With PBEsol on HSE06 geometries, we obtain for the Si_Al-Zr_Al associate in α-aluminum oxide (R-3c, #167) (charge -1, spin 1/2, about C1 symmetry, nucleus: Al with 6 O at 1.71 to 2.15 Å, 3.38 Å from the atom with the most spin) (remark: this charge is never the stable one; the isotropic part lacks core polarization) a ²⁷Al isotropic hyperfine coupling constant of 33.8 MHz and a b(²⁷Al) = (A∥ − A_iso)/2 of 0.91 MHz.